First-principles data

* α-cristobalite SiO2(101) surface with 4.9 single silanol groups per nm², band of the umbrella of CH3 bonded to Si (3 modes per cell) at the reacting site before the step O-SiMe3* + BCl3 → O-BCl2* + SiMe3Cl (earlier: SiMe3(NMe2) binds at O-H and loses NMe2 as HNMe2), 1.6 nm² cell: r2SCAN+rVV10 (remark: such values missed their lab check in r2SCAN+rVV10) harmonic wavenumber of the band's lowest mode 1268 cm-1, harmonic wavenumber of the band's highest mode 1279 cm-1
* isolated Ru adatom on clean m-HfO2(-111): PBEsol (remark: the same calculation in r2SCAN+rVV10 missed its lab check on barriers; a lower route may have been missed; the adatom is metastable, as it's lower once it enters or rearranges the surface; it may sink or react before it hops) hopping diffusion barrier in the easiest direction 1.376 eV, hopping diffusion barrier in the second easiest direction 1.427 eV